Calculated properties

Q: What does DFT-PBEsol give for orthorhombic LiAl₂TaO₆ (Pnnm)?
A: The lowest optical phonon at the zone centre (negative if imaginary) is -280.2 cm⁻¹, the mean electronic relative permittivity is 4.033 and the long-wavelength refractive index (mean over directions) is 2.008.

Task: estimate the r2SCAN+SOC result for ZrPdGa (P-6m2) (on the lattice of NbPdGa) (remark: doubtful).
Answer: density of states within about 0.2 eV of the Fermi level 0.483 states/eV per atom